Calculated properties

| Formula | Theory | Energy relative to the initial configuration [eV] |
|---|---|---|
| Si(001) slab with an additional 2 B, 1 Si and 3 H (config. 908456) | PBEsol | 0.02 |